1. trigonal Zr2Au4Cd3 in P-3m1, No. 164: LDA DOS within ~0.2 eV of EF 0.441 states/eV per atom
2. orthorhombic Ta2Nb2Ir5 in Immm, No. 71: SCAN+rVV10 DOS within ~0.2 eV of EF 0.495 states/eV per atom